## AlAs (F-43m, #216), in compression along [111], other stresses relaxed
DFT-r2SCAN results
remark: not checked against measurements; in r2SCAN an instability sets in before the peak
first-peak true compressive stress of the perfect crystal: 26.4 GPa
compressive strain (L_0 − L)/L_0 at the stress peak: 24 %
normalised ideal strength σ_id/E: 0.189

## Al3Sc (Pm-3m), L12 structure, in compression along [111], other stresses relaxed
RPBE results
remark: not checked against measurements; in r2SCAN an instability sets in before the peak
first-peak true compressive stress of the perfect crystal: 37.6 GPa
compressive strain (L_0 − L)/L_0 at the stress peak: 19 %